Relaxed structures from a DFT study of As on Si's site at the C core of the basal 90° Shockley partial in SiC (P63mc)

They can include metastable forms and reference structures, such as a clean host or a free molecule. Learned potentials proposed many of the starting structures, and made any amorphous part.

The defect in the dipole's cell (AsC448Si447, charge -1), relaxed in r2SCAN:
896
Lattice="19.5304 -20.1947 -1.4829 17.7455 20.1947 1.5496 0 0 12.3107" pbc="T T T"
C 7.023 -2.958 -0.065
Si 5.341 -2.235 -0.081
C 19.097 -17.971 -0.024
Si 20.899 -17.349 -0.02
C 20.981 -15.453 0
C 15.687 -15.424 -0.01
Si 17.462 -14.802 -0.002
Si 22.776 -14.831 0.007
C 17.499 -12.908 0.017
C 22.814 -12.923 0.028
Si 15.736 -12.276 0.016
Si 21.042 -12.289 0.026
Si 26.388 -12.32 0.047
C 10.429 -10.413 0.024
C 15.737 -10.397 0.032
C 21.053 -10.392 0.041
Si 13.963 -9.777 0.031
Si 19.273 -9.761 0.04
C 8.649 -7.945 0.01
C 13.943 -7.901 0.047
Si 10.421 -7.344 0.037
C 31.81 -5.319 0.03
Si 6.943 -4.824 -0.022
Si 28.179 -4.577 0.037
C 33.73 -2.813 -0.001
C 28.169 -2.603 0.002
Si 31.964 -2.151 -0.019
C 26.399 -10.399 0.053
Si 24.62 -9.751 0.051
C 19.252 -7.865 0.057
C 24.616 -7.832 0.064
C 29.972 -7.827 0.052
Si 15.698 -7.259 0.054
Si 21.024 -7.232 0.063
Si 26.4 -7.18 0.066
C 10.417 -5.498 0.056
C 15.651 -5.378 0.074
C 20.972 -5.34 0.082
C 26.384 -5.258 0.08
Si 12.152 -4.82 0.067
Si 17.397 -4.729 0.081
Si 22.74 -4.694 0.091
C 12.116 -2.959 0.094
C 17.289 -2.837 0.101
C 22.626 -2.8 0.12
Si 10.358 -2.373 0.095
Si 15.493 -2.221 0.104
Si 20.799 -2.188 0.111
Si 26.227 -2.076 0.13
C 10.228 -0.571 0.145
C 15.286 -0.336 0.125
C 20.585 -0.304 0.13
Si 13.456 0.268 0.139
Si 18.779 0.321 0.115
Si 24.05 0.37 0.191
C 25.844 -0.22 0.298
C 29.618 -0.195 1.304
C 7.934 -0.513 1.397
C 2.904 -0.318 1.434
Si 4.744 0.278 1.401
Si 31.408 0.386 1.428
Si 18.242 -17.334 1.516
C 23.653 -15.473 1.544
C 18.326 -15.442 1.534
Si 14.832 -14.776 1.532
Si 20.11 -14.814 1.541
Si 7.77 -7.333 1.542
C 7.783 -5.478 1.529
C 4.432 -2.871 1.469
C 30.996 -2.76 1.533
Si 7.852 -2.312 1.495
Si 2.708 -2.211 1.468
Si 34.665 -2.186 1.532
Si 29.208 -2.052 1.501
C 34.871 -0.292 1.496
Si 36.675 0.331 1.512
C 4.933 2.177 1.454
C 31.583 2.275 1.502
Si 6.778 2.751 1.46
Si 33.358 2.882 1.517
Si 28.166 3.022 1.526
C 6.818 4.671 1.502
C 28.179 4.87 1.542
Si 29.948 5.453 1.541
C 12.206 9.775 1.549
Si 10.429 10.435 1.543
C 15.799 12.309 1.532
C 21.102 12.288 1.54
Si 17.584 12.932 1.532
Si 22.876 12.899 1.542
Si 12.241 12.973 1.529
C 17.642 14.824 1.513
C 22.913 14.774 1.523
Si 14.097 15.484 1.508
Si 19.435 15.454 1.511
C 19.548 17.349 1.484
Si 17.806 17.995 1.482
C 14.856 -12.893 1.551
C 20.15 -12.914 1.561
C 25.487 -12.946 1.58
Si 13.091 -12.269 1.551
Si 18.383 -12.284 1.559
Si 23.712 -12.298 1.572
C 13.088 -10.404 1.566
C 18.389 -10.395 1.575
C 23.725 -10.39 1.586
Si 11.313 -9.8 1.565
Si 16.614 -9.765 1.575
Si 21.943 -9.756 1.584
Si 27.291 -9.75 1.595
C 11.303 -7.94 1.575
C 16.591 -7.876 1.591
C 21.93 -7.852 1.6
C 27.296 -7.821 1.601
Si 13.055 -7.295 1.588
Si 18.354 -7.243 1.598
Si 23.708 -7.211 1.606
Si 29.079 -7.173 1.59
C 13.023 -5.426 1.611
C 18.3 -5.356 1.617
C 23.668 -5.312 1.624
C 29.092 -5.237 1.577
Si 9.54 -4.872 1.584
Si 14.756 -4.754 1.617
Si 20.057 -4.715 1.625
Si 30.923 -4.661 1.565
Si 25.447 -4.647 1.629
C 9.552 -3.027 1.626
C 14.663 -2.864 1.643
C 19.941 -2.822 1.647
Si 12.873 -2.275 1.646
Si 18.132 -2.202 1.643
C 10.482 2.124 1.621
C 15.944 2.2 1.632
C 21.253 2.23 1.638
C 26.431 2.391 1.637
Si 12.31 2.759 1.623
Si 17.705 2.836 1.627
Si 22.99 2.878 1.641
C 12.234 4.664 1.591
C 17.618 4.725 1.603
C 22.924 4.762 1.608
Si 8.623 5.277 1.552
Si 14.02 5.326 1.592
Si 19.382 5.366 1.602
Si 24.665 5.434 1.595
C 8.636 7.215 1.551
C 13.992 7.236 1.573
C 19.341 7.258 1.581
C 24.644 7.303 1.578
C 29.954 7.322 1.56
Si 12.203 7.86 1.564
Si 17.56 7.879 1.576
Si 22.871 7.899 1.58
Si 28.18 7.926 1.563
C 17.551 9.771 1.557
C 22.858 9.77 1.565
Si 15.777 10.407 1.551
Si 21.091 10.402 1.558
Si 26.398 10.388 1.568
C 25.354 -2.747 1.666
Si 23.491 -2.157 1.664
C 12.642 -0.393 1.721
C 17.933 -0.317 1.655
C 23.224 -0.279 1.716
Si 16.118 0.306 1.661
Si 21.425 0.338 1.673
As 10.579 0.152 1.777
Si 26.625 0.545 1.88
Si 28.831 0.549 2.807
Si 7.302 0.211 2.869
C 6.988 -2.991 3.026
Si 5.309 -2.248 3.014
C 5.477 -0.352 2.99
C 32.232 -0.264 2.981
Si 2.055 0.317 2.983
Si 34.03 0.348 3.029
C 7.638 2.112 3.019
C 2.232 2.211 3
C 29.007 2.395 3.043
Si 4.051 2.819 2.998
Si 30.766 2.944 3.047
Si 5.928 5.328 3.042
C 14.973 14.839 3.05
Si 16.776 15.465 3.048
C 16.888 17.362 3.025
C 19.096 -17.971 3.055
Si 20.896 -17.348 3.06
C 20.98 -15.452 3.078
C 15.687 -15.425 3.068
Si 17.462 -14.802 3.075
Si 22.775 -14.829 3.086
C 17.499 -12.908 3.094
C 22.814 -12.921 3.106
Si 15.736 -12.276 3.093
Si 21.042 -12.288 3.103
Si 26.387 -12.318 3.126
C 10.429 -10.413 3.1
C 15.736 -10.397 3.109
C 21.052 -10.392 3.119
C 26.399 -10.398 3.131
Si 13.963 -9.777 3.109
Si 19.273 -9.761 3.118
Si 24.619 -9.75 3.128
C 8.648 -7.946 3.086
C 13.943 -7.901 3.125
C 19.253 -7.864 3.134
C 24.616 -7.832 3.142
C 29.972 -7.827 3.129
Si 10.417 -7.341 3.108
Si 15.698 -7.258 3.132
Si 21.024 -7.232 3.141
Si 26.4 -7.18 3.144
C 10.405 -5.49 3.127
C 31.81 -5.318 3.107
Si 6.928 -4.844 3.057
Si 12.134 -4.812 3.148
Si 28.179 -4.577 3.114
C 33.731 -2.813 3.077
C 28.169 -2.603 3.079
Si 31.964 -2.151 3.059
C 34.201 2.239 3.055
Si 9.5 2.683 3.143
C 9.519 4.62 3.112
C 14.936 4.707 3.137
C 20.279 4.738 3.146
C 25.547 4.833 3.135
C 30.811 4.817 3.074
Si 11.314 5.287 3.123
Si 16.71 5.351 3.137
Si 22.033 5.384 3.142
Si 27.301 5.469 3.091
C 11.309 7.214 3.104
C 16.672 7.251 3.117
C 21.998 7.269 3.121
C 27.296 7.329 3.1
Si 9.529 7.86 3.091
Si 14.884 7.87 3.11
Si 20.221 7.886 3.117
Si 25.521 7.918 3.113
C 9.537 9.785 3.082
C 14.882 9.77 3.092
C 20.208 9.769 3.099
C 25.512 9.777 3.107
Si 13.104 10.414 3.085
Si 18.439 10.405 3.093
Si 23.74 10.394 3.101
C 13.125 12.327 3.07
C 18.457 12.3 3.074
C 23.742 12.266 3.085
Si 14.919 12.943 3.068
Si 20.235 12.923 3.074
C 20.287 14.809 3.055
Si 22.072 15.432 3.054
C 15.649 -5.376 3.153
C 20.972 -5.34 3.16
C 26.384 -5.258 3.157
Si 17.395 -4.728 3.159
Si 22.74 -4.694 3.169
C 12.072 -2.924 3.186
C 17.284 -2.836 3.18
C 22.626 -2.8 3.198
Si 10.292 -2.419 3.215
Si 15.486 -2.219 3.183
Si 20.799 -2.187 3.189
Si 26.228 -2.076 3.208
C 15.268 -0.333 3.209
C 20.585 -0.304 3.207
Si 13.432 0.273 3.245
Si 18.779 0.322 3.192
C 13.244 2.165 3.175
C 18.611 2.215 3.17
C 23.87 2.261 3.186
Si 15.02 2.813 3.165
Si 20.361 2.852 3.171
Si 25.571 2.972 3.173
Si 24.052 0.37 3.268
C 25.845 -0.22 3.376
C 9.799 -0.607 3.568
C 8.235 -0.559 4.243
C 29.618 -0.195 4.382
Si 7.858 -2.394 4.543
C 2.87 -0.317 4.538
Si 4.679 0.297 4.515
Si 31.408 0.386 4.506
C 4.91 2.191 4.546
Si 6.752 2.776 4.549
C 17.988 19.89 4.536
Si 18.241 -17.334 4.595
C 23.649 -15.466 4.627
C 18.325 -15.441 4.612
Si 14.832 -14.776 4.609
Si 20.109 -14.813 4.62
C 14.856 -12.893 4.629
C 20.15 -12.913 4.638
Si 13.091 -12.269 4.629
Si 18.383 -12.283 4.637
C 13.087 -10.404 4.643
Si 11.312 -9.8 4.64
C 11.301 -7.938 4.648
Si 7.766 -7.346 4.621
C 7.775 -5.497 4.609
Si 30.923 -4.661 4.643
C 4.414 -2.881 4.557
C 30.996 -2.76 4.61
Si 2.694 -2.213 4.555
Si 34.664 -2.186 4.611
Si 29.208 -2.052 4.579
C 34.869 -0.292 4.575
Si 36.672 0.331 4.593
C 31.583 2.275 4.579
Si 33.358 2.882 4.595
Si 28.166 3.022 4.603
C 6.809 4.685 4.588
C 28.179 4.87 4.619
Si 8.619 5.283 4.638
Si 29.948 5.453 4.618
C 8.635 7.218 4.63
C 29.954 7.321 4.637
Si 12.203 7.859 4.642
Si 28.18 7.925 4.64
C 12.206 9.775 4.626
C 17.551 9.77 4.634
C 22.857 9.769 4.641
Si 10.429 10.435 4.62
Si 15.776 10.406 4.628
Si 21.089 10.4 4.635
Si 26.398 10.388 4.644
C 15.798 12.308 4.61
C 21.098 12.284 4.617
Si 17.584 12.932 4.609
Si 22.87 12.892 4.619
Si 12.241 12.973 4.607
C 17.64 14.824 4.591
C 22.902 14.763 4.602
Si 14.097 15.484 4.585
Si 19.433 15.454 4.589
C 19.545 17.349 4.564
Si 17.804 17.995 4.56
C 25.486 -12.942 4.661
Si 23.711 -12.296 4.651
C 18.389 -10.395 4.653
C 23.725 -10.389 4.664
Si 16.614 -9.765 4.652
Si 21.943 -9.756 4.662
Si 27.291 -9.75 4.673
C 16.591 -7.876 4.668
C 21.93 -7.851 4.677
C 27.296 -7.82 4.679
Si 13.053 -7.293 4.663
Si 18.354 -7.243 4.675
Si 23.708 -7.211 4.683
Si 29.079 -7.173 4.667
C 13.019 -5.421 4.684
C 18.3 -5.356 4.694
C 23.668 -5.312 4.702
C 29.092 -5.237 4.655
Si 9.535 -4.914 4.676
Si 14.752 -4.75 4.693
Si 20.057 -4.715 4.702
Si 25.447 -4.647 4.707
C 9.54 -3.087 4.739
C 14.652 -2.858 4.718
C 19.942 -2.822 4.724
C 25.355 -2.747 4.743
Si 12.861 -2.26 4.733
Si 18.133 -2.201 4.719
Si 23.492 -2.157 4.741
C 17.933 -0.316 4.731
Si 16.118 0.308 4.735
Si 21.428 0.339 4.749
C 10.5 2.082 4.705
C 15.944 2.202 4.707
C 21.255 2.23 4.715
C 26.431 2.391 4.714
Si 12.299 2.764 4.702
Si 17.705 2.837 4.704
Si 22.991 2.878 4.718
C 12.235 4.668 4.669
C 17.618 4.726 4.68
C 22.924 4.762 4.685
Si 14.019 5.327 4.67
Si 19.382 5.366 4.679
Si 24.666 5.434 4.672
C 13.992 7.237 4.651
C 19.341 7.259 4.659
C 24.645 7.303 4.655
Si 17.56 7.879 4.653
Si 22.871 7.898 4.656
C 12.566 -0.378 4.801
C 23.226 -0.279 4.792
Si 10.687 0.189 4.951
Si 26.625 0.545 4.958
Si 7.462 0.204 5.864
Si 28.831 0.549 5.885
C 5.587 -0.358 6
C 19.093 -17.969 6.135
Si 20.893 -17.344 6.14
C 15.687 -15.424 6.145
Si 6.93 -4.851 6.135
C 6.996 -2.982 6.098
Si 5.318 -2.253 6.08
Si 31.964 -2.151 6.137
C 32.23 -0.263 6.059
Si 2.04 0.322 6.074
Si 34.028 0.348 6.108
C 7.671 2.107 6.068
C 2.225 2.215 6.084
C 34.2 2.239 6.133
C 29.007 2.395 6.121
Si 4.042 2.83 6.084
Si 30.766 2.944 6.125
Si 5.924 5.335 6.126
C 13.125 12.327 6.148
Si 14.919 12.943 6.145
C 14.972 14.839 6.128
C 20.282 14.805 6.134
Si 22.064 15.423 6.134
Si 16.776 15.465 6.126
C 16.887 17.362 6.104
C 20.978 -15.449 6.158
Si 17.461 -14.802 6.154
Si 22.773 -14.826 6.166
C 17.498 -12.908 6.172
C 22.813 -12.92 6.186
Si 15.736 -12.276 6.171
Si 21.041 -12.287 6.182
Si 26.388 -12.317 6.205
C 10.43 -10.413 6.177
C 15.736 -10.397 6.187
C 21.052 -10.391 6.197
C 26.399 -10.397 6.209
Si 13.963 -9.777 6.185
Si 19.273 -9.761 6.196
Si 24.619 -9.75 6.207
C 8.648 -7.951 6.165
C 13.942 -7.9 6.199
C 19.253 -7.864 6.211
C 24.616 -7.832 6.22
C 29.972 -7.826 6.207
Si 10.42 -7.353 6.19
Si 15.697 -7.258 6.208
Si 21.024 -7.232 6.218
Si 26.4 -7.179 6.221
C 10.413 -5.507 6.211
C 15.649 -5.375 6.227
C 20.973 -5.34 6.237
C 26.384 -5.257 6.235
C 31.81 -5.318 6.185
Si 12.138 -4.816 6.228
Si 17.396 -4.728 6.235
Si 22.741 -4.694 6.246
Si 28.179 -4.577 6.192
C 33.73 -2.813 6.155
C 28.169 -2.603 6.157
C 13.25 2.17 6.248
C 18.614 2.216 6.245
Si 9.536 2.685 6.211
Si 15.024 2.816 6.24
Si 20.363 2.853 6.248
C 9.525 4.624 6.19
C 14.939 4.71 6.214
C 20.28 4.739 6.223
C 25.547 4.833 6.213
C 30.811 4.817 6.152
Si 11.318 5.292 6.201
Si 16.712 5.353 6.214
Si 22.034 5.384 6.22
Si 27.301 5.469 6.169
C 11.31 7.218 6.183
C 16.673 7.252 6.194
C 21.998 7.269 6.199
C 27.296 7.328 6.177
Si 9.53 7.862 6.17
Si 14.885 7.871 6.187
Si 20.222 7.885 6.195
Si 25.521 7.917 6.19
C 9.537 9.787 6.16
C 14.882 9.771 6.169
C 20.208 9.768 6.177
C 25.512 9.776 6.184
Si 13.105 10.414 6.163
Si 18.438 10.404 6.17
Si 23.738 10.39 6.179
C 18.455 12.298 6.152
C 23.738 12.26 6.163
Si 20.233 12.92 6.152
C 12.083 -2.933 6.266
C 17.285 -2.836 6.254
C 22.627 -2.8 6.275
Si 10.314 -2.407 6.299
Si 15.487 -2.219 6.257
Si 20.801 -2.187 6.265
Si 26.228 -2.076 6.286
C 15.268 -0.333 6.276
C 20.59 -0.304 6.282
Si 13.433 0.276 6.313
Si 18.786 0.323 6.265
Si 24.052 0.37 6.346
C 23.869 2.261 6.264
Si 25.571 2.972 6.251
C 25.845 -0.22 6.454
C 9.895 -0.573 6.593
C 8.308 -0.556 7.279
C 29.617 -0.195 7.46
C 4.428 -2.875 7.63
Si 7.89 -2.387 7.614
Si 2.705 -2.213 7.628
C 2.914 -0.317 7.596
Si 4.749 0.292 7.562
Si 31.407 0.386 7.584
C 4.929 2.186 7.611
Si 6.775 2.763 7.617
C 19.539 17.347 7.648
Si 17.799 17.995 7.642
C 17.979 19.891 7.622
Si 18.239 -17.333 7.674
C 23.653 -15.47 7.7
C 18.324 -15.44 7.691
Si 14.832 -14.776 7.687
Si 20.108 -14.812 7.698
C 14.857 -12.894 7.707
C 20.15 -12.912 7.717
C 25.488 -12.947 7.737
Si 13.092 -12.27 7.706
Si 18.383 -12.283 7.715
Si 23.712 -12.298 7.729
C 13.089 -10.406 7.721
C 18.389 -10.394 7.73
C 23.726 -10.39 7.742
Si 11.314 -9.804 7.719
Si 16.614 -9.765 7.729
Si 21.943 -9.756 7.74
C 11.304 -7.945 7.728
C 16.591 -7.876 7.745
Si 7.768 -7.346 7.699
Si 13.055 -7.296 7.741
Si 29.079 -7.173 7.745
C 7.779 -5.493 7.685
C 29.092 -5.237 7.733
Si 30.923 -4.661 7.721
C 30.995 -2.76 7.688
Si 34.662 -2.186 7.69
Si 29.207 -2.052 7.657
C 34.865 -0.292 7.655
Si 36.667 0.333 7.674
C 31.583 2.275 7.657
Si 33.357 2.882 7.673
Si 28.166 3.022 7.681
C 6.817 4.677 7.66
C 12.241 4.673 7.746
C 28.179 4.87 7.697
Si 8.625 5.284 7.714
Si 14.024 5.331 7.748
Si 29.948 5.452 7.696
C 8.635 7.219 7.708
C 13.994 7.24 7.729
C 19.342 7.259 7.737
C 24.645 7.303 7.733
C 29.954 7.321 7.715
Si 12.204 7.862 7.72
Si 17.561 7.88 7.731
Si 22.871 7.897 7.735
Si 28.18 7.925 7.717
C 12.207 9.777 7.704
C 17.551 9.771 7.712
C 22.857 9.767 7.72
Si 10.429 10.436 7.698
Si 15.776 10.407 7.705
Si 21.089 10.399 7.714
Si 26.398 10.384 7.723
C 15.798 12.308 7.688
C 21.098 12.283 7.695
Si 17.583 12.931 7.687
Si 22.871 12.89 7.698
Si 12.241 12.973 7.684
C 17.639 14.823 7.67
C 22.903 14.762 7.68
Si 14.097 15.484 7.663
Si 19.43 15.452 7.669
Si 27.291 -9.749 7.751
C 21.93 -7.852 7.755
C 27.296 -7.82 7.757
Si 18.354 -7.244 7.752
Si 23.708 -7.211 7.761
C 13.024 -5.425 7.761
C 18.301 -5.357 7.77
C 23.668 -5.312 7.78
Si 9.543 -4.915 7.753
Si 14.756 -4.752 7.77
Si 20.058 -4.715 7.779
Si 25.447 -4.647 7.784
C 9.56 -3.088 7.809
C 14.663 -2.861 7.794
C 19.944 -2.822 7.799
C 25.355 -2.747 7.821
Si 12.877 -2.26 7.811
Si 18.137 -2.202 7.793
Si 23.492 -2.157 7.819
C 17.945 -0.316 7.8
Si 16.136 0.309 7.8
Si 21.426 0.338 7.827
C 10.519 2.085 7.782
C 15.951 2.203 7.78
C 21.254 2.23 7.793
C 26.431 2.39 7.792
Si 12.311 2.767 7.779
Si 17.709 2.839 7.779
Si 22.99 2.878 7.796
C 17.621 4.728 7.757
C 22.924 4.762 7.763
Si 19.383 5.367 7.757
Si 24.665 5.434 7.75
C 12.605 -0.376 7.873
C 23.225 -0.279 7.87
Si 10.723 0.181 8.022
Si 26.625 0.545 8.036
Si 7.508 0.202 8.95
Si 28.83 0.549 8.963
C 5.62 -0.358 9.066
C 32.229 -0.263 9.138
Si 2.062 0.321 9.138
C 7.692 2.104 9.14
C 19.097 -17.97 9.21
Si 20.898 -17.347 9.214
C 20.98 -15.451 9.234
C 15.687 -15.424 9.223
Si 17.461 -14.802 9.232
Si 22.776 -14.83 9.242
Si 15.736 -12.276 9.249
C 8.649 -7.949 9.243
Si 6.939 -4.842 9.213
C 7.016 -2.971 9.169
C 33.729 -2.813 9.233
C 28.169 -2.603 9.235
Si 5.335 -2.249 9.155
Si 31.963 -2.151 9.215
Si 34.027 0.349 9.187
C 2.233 2.214 9.156
C 34.199 2.239 9.211
C 29.007 2.395 9.199
Si 4.053 2.824 9.156
Si 30.766 2.944 9.203
C 30.811 4.817 9.23
Si 5.93 5.326 9.202
Si 27.301 5.469 9.246
Si 9.53 7.863 9.247
C 9.537 9.788 9.238
C 14.883 9.772 9.247
Si 13.105 10.415 9.241
Si 18.439 10.404 9.249
C 13.125 12.327 9.226
C 18.456 12.299 9.23
C 23.739 12.26 9.241
Si 14.919 12.943 9.224
Si 20.234 12.92 9.23
C 14.972 14.839 9.206
C 20.286 14.807 9.212
Si 22.068 15.425 9.211
Si 16.775 15.464 9.205
C 16.885 17.361 9.184
C 17.498 -12.908 9.25
C 22.814 -12.922 9.262
Si 21.042 -12.288 9.259
Si 26.389 -12.318 9.281
C 10.43 -10.414 9.256
C 15.737 -10.397 9.264
C 21.053 -10.392 9.275
C 26.399 -10.398 9.286
Si 13.964 -9.778 9.263
Si 19.273 -9.761 9.273
Si 24.62 -9.75 9.284
C 13.944 -7.903 9.277
C 19.252 -7.865 9.289
C 24.616 -7.832 9.297
C 29.972 -7.827 9.285
Si 10.422 -7.354 9.268
Si 15.699 -7.259 9.286
Si 21.024 -7.232 9.296
Si 26.4 -7.179 9.299
C 10.418 -5.51 9.286
C 15.653 -5.378 9.304
C 20.972 -5.34 9.315
C 26.384 -5.257 9.313
C 31.81 -5.318 9.263
Si 12.145 -4.819 9.304
Si 17.399 -4.729 9.312
Si 22.741 -4.694 9.324
Si 28.179 -4.577 9.27
C 12.099 -2.939 9.338
C 17.295 -2.838 9.33
Si 15.502 -2.219 9.331
Si 20.8 -2.188 9.343
C 15.312 -0.333 9.337
Si 18.782 0.322 9.344
C 13.269 2.175 9.319
C 18.612 2.215 9.324
C 23.869 2.26 9.342
Si 9.558 2.688 9.281
Si 15.033 2.821 9.315
Si 20.361 2.852 9.326
Si 25.571 2.972 9.329
C 9.531 4.628 9.265
C 14.945 4.714 9.291
C 20.279 4.738 9.301
C 25.547 4.833 9.29
Si 11.323 5.296 9.277
Si 16.715 5.355 9.291
Si 22.033 5.384 9.298
C 11.312 7.221 9.26
C 16.675 7.253 9.272
C 21.998 7.269 9.277
C 27.296 7.328 9.255
Si 14.887 7.873 9.265
Si 20.222 7.885 9.273
Si 25.521 7.916 9.268
C 20.208 9.768 9.256
C 25.512 9.775 9.263
Si 23.739 10.39 9.257
C 22.627 -2.8 9.353
Si 10.334 -2.401 9.368
Si 26.227 -2.076 9.364
C 20.587 -0.304 9.361
Si 13.5 0.279 9.361
Si 24.051 0.37 9.424
C 25.844 -0.22 9.532
C 9.949 -0.568 9.636
C 8.331 -0.55 10.381
C 29.617 -0.195 10.538
Si 4.76 0.288 10.634
Si 18.242 -17.334 10.75
C 4.434 -2.873 10.702
Si 7.909 -2.373 10.697
Si 2.712 -2.211 10.701
Si 29.207 -2.052 10.735
C 2.916 -0.317 10.663
C 34.87 -0.292 10.73
Si 36.675 0.332 10.746
Si 31.406 0.386 10.662
C 4.937 2.183 10.683
C 31.583 2.275 10.735
Si 6.785 2.746 10.695
C 6.822 4.668 10.736
C 17.641 14.823 10.747
Si 14.096 15.484 10.741
Si 19.433 15.453 10.746
C 19.545 17.348 10.721
Si 17.804 17.995 10.717
C 17.992 19.891 10.691
C 23.655 -15.475 10.777
C 18.326 -15.441 10.768
Si 14.832 -14.776 10.765
Si 20.109 -14.814 10.775
C 14.856 -12.894 10.784
C 20.15 -12.914 10.794
C 25.488 -12.949 10.813
Si 13.091 -12.27 10.784
Si 18.383 -12.284 10.792
Si 23.713 -12.299 10.805
C 13.088 -10.405 10.799
C 18.389 -10.395 10.808
C 23.726 -10.391 10.819
Si 11.313 -9.802 10.799
Si 16.614 -9.765 10.807
Si 21.943 -9.757 10.817
Si 27.291 -9.75 10.828
C 11.304 -7.942 10.809
C 16.591 -7.876 10.823
C 21.93 -7.852 10.833
C 27.296 -7.82 10.835
Si 7.769 -7.34 10.776
Si 13.057 -7.298 10.818
Si 18.354 -7.244 10.831
Si 23.708 -7.211 10.839
Si 29.079 -7.173 10.823
C 7.783 -5.488 10.763
C 13.03 -5.431 10.836
C 18.3 -5.357 10.849
C 29.092 -5.237 10.811
Si 9.549 -4.91 10.826
Si 14.761 -4.754 10.847
Si 30.923 -4.661 10.799
C 30.995 -2.76 10.766
Si 34.664 -2.186 10.766
C 10.548 2.098 10.843
Si 12.323 2.778 10.848
Si 33.357 2.882 10.751
Si 28.166 3.022 10.759
C 12.25 4.68 10.822
C 17.62 4.727 10.836
C 22.924 4.762 10.841
C 28.179 4.87 10.775
Si 8.626 5.282 10.787
Si 14.028 5.334 10.825
Si 19.383 5.366 10.836
Si 24.665 5.434 10.828
Si 29.948 5.452 10.774
C 8.636 7.218 10.784
C 13.996 7.242 10.806
C 19.342 7.259 10.815
C 24.645 7.303 10.811
C 29.954 7.321 10.793
Si 12.206 7.862 10.797
Si 17.561 7.88 10.809
Si 22.871 7.898 10.813
Si 28.18 7.925 10.796
C 12.207 9.777 10.782
C 17.551 9.771 10.791
C 22.858 9.768 10.798
Si 10.43 10.436 10.776
Si 15.777 10.407 10.784
Si 21.09 10.4 10.792
Si 26.398 10.385 10.801
C 15.799 12.309 10.766
C 21.1 12.285 10.773
Si 17.584 12.932 10.765
Si 22.874 12.893 10.775
Si 12.241 12.973 10.762
C 22.91 14.767 10.756
C 23.668 -5.312 10.858
Si 20.058 -4.715 10.857
Si 25.447 -4.647 10.862
C 9.573 -3.091 10.87
C 14.679 -2.865 10.867
C 19.943 -2.822 10.879
C 25.354 -2.747 10.899
Si 12.899 -2.262 10.878
Si 18.136 -2.203 10.874
Si 23.491 -2.157 10.897
C 12.705 -0.374 10.888
C 17.94 -0.318 10.885
C 23.224 -0.279 10.948
Si 16.128 0.306 10.886
Si 21.424 0.338 10.906
C 15.947 2.201 10.863
C 21.253 2.23 10.871
C 26.431 2.39 10.87
Si 17.707 2.837 10.86
Si 22.989 2.878 10.874
Si 10.874 0.2 11.002
Si 26.624 0.545 11.114
Si 28.83 0.549 12.041
C 5.597 -0.356 12.136
Si 7.569 0.178 12.107
C 32.231 -0.263 12.214
Si 2.064 0.318 12.21
C 7.701 2.103 12.224
C 2.236 2.212 12.231
Si 4.057 2.817 12.23
Si 34.03 0.348 12.262
C 34.201 2.239 12.288
C 29.007 2.396 12.277
Si 9.539 2.682 12.326
Si 30.766 2.944 12.281
C 9.532 4.624 12.338
C 30.811 4.817 12.308
Si 5.931 5.324 12.275
Si 27.301 5.469 12.324
C 11.312 7.218 12.337
C 27.296 7.329 12.333
Si 9.53 7.861 12.324
Si 14.886 7.871 12.343
Si 25.521 7.917 12.346
C 9.537 9.786 12.315
C 14.883 9.771 12.326
C 20.209 9.769 12.333
C 25.512 9.776 12.341
Si 13.105 10.414 12.319
Si 18.439 10.405 12.327
Si 23.739 10.392 12.335
C 13.125 12.327 12.304
C 18.458 12.3 12.307
C 23.741 12.264 12.318
Si 14.919 12.943 12.301
Si 20.236 12.922 12.308
C 14.973 14.839 12.283
C 20.289 14.809 12.288
Si 22.073 15.431 12.288
Si 16.776 15.465 12.282
C 16.888 17.362 12.259
C 13.251 2.165 12.405
C 18.611 2.215 12.404
C 23.869 2.26 12.419
Si 15.024 2.813 12.397
Si 20.36 2.852 12.405
Si 25.571 2.972 12.406
C 14.939 4.708 12.37
C 20.279 4.738 12.379
C 25.547 4.833 12.368
Si 11.322 5.292 12.351
Si 16.712 5.352 12.37
Si 22.033 5.384 12.376
C 16.673 7.251 12.35
C 21.998 7.269 12.355
Si 20.222 7.886 12.351
C 17.994 19.891 13.766
